Calculated properties

We ran B3LYP-D4/C-PCM with 12 explicit outer waters on aqueous [TiCl3(OH)(H2O)2] (octahedral, singlet) and found that its mean distance from titanium to the coordinated chlorine atoms is 2.391 Å, its average Ti–OH bond length is 1.744 Å, its average titanium–water bond length is 2.080 Å, its no. of H-bonds donated to outer H₂O is 5 and its number of hydrogen bonds accepted from outer-sphere water molecules is 4.

We ran B3LYP-D4/C-PCM with 12 explicit outer waters on the neutral complex [TiCl$_4$(H$_2$O)$_2$] in water (octahedral, S = 0) and found that its mean distance from titanium to the coordinated chlorine atoms is 2.308 Å, its average titanium–water bond length is 2.093 Å, its no. of H-bonds donated to outer H₂O is 4 and its number of hydrogen bonds accepted from outer-sphere water molecules is 2.